## α-cristobalite SiO2(101) with 4.9 single silanols per nm², band of the bend of OH bonded to Hf and Si (mixed with the O-C stretch of CH3 bonded to O; one mode per cell) at the reacting site after the step O-Hf(OMe)3* + H2S → O-Hf(OMe)2(SH)* + MeOH (earlier: Hf(OMe)4 monomer binds at O-H and loses OMe as MeOH), 1.6 nm² cell
rev-vdW-DF2 results
remark: not checked against measurements; the product may have lower forms
IIR per cell (E ⊥ surface): 160 km/mol